monoclinic K2CaSnGeS4 (Cm, no. 8)
functional: r²SCAN
calculated energy band gap: 1.26 eV

tetragonal YSi2TaSe8 (I-4m2, no. 119)
functional: r²SCAN
calculated Eg (direct): 0.773 eV

trigonal GaBP2 (P3m1, no. 156)
functional: GGA-PBEsol
remark: doubtful: the gap is so narrow that the bands may be inverted
me*: 0.31 m₀

orthorhombic K2ScRuO6 (Amm2, no. 38), in the unit cell of K2TiRuO6
functional: r²SCAN
mean nearest-neighbor separation: 1.993 Å
mean first-shell distance ⟨R⟩ for the Sc site: 1.889 Å

monoclinic LaScGeO5 (C2/c, no. 15)
functional: r2SCAN+D3(BJ)-ATM
me*: 0.55 m₀

rhombohedral CaPd2Sn (R-3m, no. 166), +3% uniaxial strain parallel to [1-100]
functional: HSE
remark: without LO-TO splitting
top zone-centre optical mode: 218 1/cm

AuAg2In (I-4m2)
functional: GGA-PBEsol
compression modulus: 116 GPa

KHgBiF6 (P-6)
functional: r²SCAN
isotropic shear modulus μ (Hill approximation): 24.26 GPa
E_VRH: 65.98 GPa
Poisson's ratio from the Hill-averaged bulk and shear moduli: 0.360
polycrystalline longitudinal sound velocity: 3.878 km/s
aggregate shear-wave velocity VS: 1.815 km/s

Ga5P3Se3 (Pmm2)
functional: r²SCAN
ΔEf: -0.60 eV atom⁻¹

Sr2TiAlO6 (Fm-3m)
functional: PET-OMAD-S (machine-learned potential)
isotropic shear modulus μ (Hill approximation): 91.23 GPa
E_VRH: 231.4 GPa
C11: 291.8 GPa
C12: 103.4 GPa
C44: 89.29 GPa
Poisson's ratio from the Hill-averaged bulk and shear moduli: 0.268

Cd3Pt4In (I4/mmm)
functional: GGA-PBEsol
density of states within about 0.2 eV of the Fermi energy: 0.260 states/eV per atom
isotropic shear modulus μ (Hill approximation): 59.01 GPa
E_VRH: 158.6 GPa
C11: 226.1 GPa
C12: 134.7 GPa
C13: 143.0 GPa

rhombohedral In6TeS12 (R-3, no. 148)
functional: r²SCAN
remark: doubtful: it relaxed to a cell whose proportions differ from the given one's by over 8%
calculated Eg (direct): 0.262 eV

La6Al3Ga2Ge (C2)
functional: PET-MAD-S 1.6 (machine-learned potential)
volume per atom: 28.1 Å3/atom

chalcopyrite ZnGeP2, biaxial ε∥ = -1%, (110) plane
functional: SevenNet-0 (machine-learned potential)
strain-induced change in total energy: 1.311 meV atom⁻¹
average in-plane stress (tensile positive): -1.028 GPa

CuAu-ordered Ga0.5Al0.5N (P-4m2, no. 115), at a pressure of 12 GPa
functional: r²SCAN
volume per atom: 10.3 Å3/atom

TiRu3B (Pm-3m)
functional: SevenNet-0 (machine-learned potential)
isotropic shear modulus μ (Hill approximation): 75.28 GPa
E_VRH: 205.4 GPa
C11: 442.7 GPa
C12: 156.3 GPa
C44: 47.47 GPa
Poisson's ratio from the Hill-averaged bulk and shear moduli: 0.364

cubic Rh2Sb (Fm-3m, no. 225)
functional: HSE
ΔEf: -0.58 eV atom⁻¹

InAl7As5Bi3 (R3m), on the lattice of InAl7As5Sb3
functional: GGA-PBEsol
lowest optical-branch frequency at the BZ center (negative for an imaginary mode): 20.32 1/cm

orthorhombic HfTiGa2Sb2 (Imma, no. 74)
functional: r²SCAN
density: 8.295 g/cm³
mean nearest-neighbor separation: 2.778 Å
length of lattice vector a: 5.409 Å
unit-cell edge length b: 5.423 Å
unit-cell edge length c: 16.63 Å
mean nearest-neighbour (NN) distance of titanium for a coordination number of 9: 2.888 Å

tetragonal CsKCd2Cl4Br2 (I4/mmm, no. 139)
functional: AM05
remark: doubtful: it includes the strain energy of another functional's geometry
ΔEf: -1.33 eV atom⁻¹

orthorhombic Al2O3 (Pnnm, no. 58)
functional: GGA-PBEsol
compression modulus: 64 GPa
measured: Al2O3 (phase not stated): bulk modulus 255.07 GPa (298 K, adiabatic)

velikite (Cu2HgSnS4), +1.5% biaxial (001) strain at constant perpendicular cell length
functional: MACE-MPA-0 (machine-learned potential)
lowest optical-branch frequency at the BZ center (negative for an imaginary mode): 47.08 1/cm

cubic HfCu3S4 (P-43m, no. 215)
functional: PBEsol+SOC
density of states within about 0.2 eV of the Fermi energy: 1.014 states/eV per atom

tetragonal AgTl4AlSe8 (P-42m, no. 111)
functional: SevenNet-l3i5 (machine-learned potential)
remark: without LO-TO splitting
top zone-centre optical mode: 328 1/cm